Calculated properties

We ran optPBE-vdW on a 2D form of SnSbTe$_{3}$ [P2$_{1}$/m] (1 layer) and found that its work function φ is 5.02 eV. When a neutral Zr-on-Hf antisite in Hf2ZrW3C6 [C2/m] (24-atom cell) is calculated with r2SCAN+SOC, the near-Fermi-level density of states (DOS, window half-width ≈ 0.4 eV) is 0.272 states/eV per atom. When Mg$_{2}$MnBr$_{6}$ [P-31m] is calculated with GW (G0W0 from r2SCAN), the theoretical band gap is 5.57 eV. When a (110)-oriented surface of NaCuC$_{2}$ [P4/mmm] (13.1 Å film) is calculated with HSE, the mean nearest-neighbor separation is 1.761 Å, the slab thickness d between the centres of the outermost atoms is 10.84 Å and the minimum interatomic distance is 1.239 Å. We ran r²SCAN on a (010)-oriented surface of AgCoF$_{4}$ [Cmmm] (3.6 Å film) (remark: not the ground state) and found that its valence band maximum below the vacuum level is 7.22 eV. When a Ga-on-Au substitution (GaAu) in TiRhPtAu [I-4m2] (1 in 8) is calculated with GGA-PBEsol, the near-Fermi-level density of states (DOS, window half-width ≈ 0.4 eV) is 0.548 states/eV per atom. When a (010)-oriented surface of Sc$_{3}$Sb$_{2}$Te [C2/m] (12.3 Å film) is calculated with r2SCAN+SOC, the near-Fermi-level density of states (DOS, window half-width ≈ 0.2 eV) is 0.652 states/eV per atom. We ran GGA-PBEsol on a Cd-on-In substitution (CdIn) (site 3 of 4) in Y$_{3}$ScIn$_{4}$N$_{8}$ [Cm] (1 in 8) and found that its ΔE$_{sub}$ is 1.45 eV. When La2ScTiO6 [P21/c] is calculated with HSE, the theoretical band gap is 2.14 eV. When NiAs-type IrSn is calculated with rev-vdW-DF2, the near-Fermi-level density of states (DOS, window half-width ≈ 0.4 eV) is 0.559 states/eV per atom. When a (001)-oriented surface of SnO$_{2}$ [Pnma] (11.3 Å film) is calculated with HSE, the theoretical minimum direct band gap is 3.302 eV. When bulk SnO2 (rutile, P42/mnm) is measured, the band gap is 3.6 eV (direct, low temperature). We ran HSE03 on the (11-20) surface of GaAlP2 [R-3m] (9.6 Å film) and found that its electron affinity χ is 4.16 eV. We ran r²SCAN on a neutral vacancy on the Sb sublattice (VSb) (8-fold site) in Hf$_{2}$SnSb$_{3}$ [P-4m2] (24-atom cell) and found that its near-Fermi-level density of states (DOS, window half-width ≈ 0.4 eV) is 0.407 states/eV per atom. We ran TASK on CaRh2Al2 [P4/nmm] and found that its theoretical band gap is 0.00 eV. When a neutral vacancy on the Sc sublattice (VSc) in YSc$_{2}$Al$_{3}$N$_{6}$ [P-3m1] (48-atom cell) is calculated with r2SCAN+rVV10 (remark: doubtful: the moment doesn't fit the electron count, so bands are partly filled on this k-mesh), the theoretical largest energy gap near the Fermi level is 0.383 eV and the theoretical occupied-unoccupied gap is 0.000 eV. We ran r2SCAN+rVV10 on Ir2NiGe4 [C2/m] and found that its near-Fermi-level density of states (DOS, window half-width ≈ 0.2 eV) is 0.321 states/eV per atom.